Task: estimate the MACE-MPA-0 (machine-learned potential) result for Y<sub>2</sub>LuAlS<sub>6</sub> (space group R3, no. 146).
Answer: volume 22.6 Å³/atom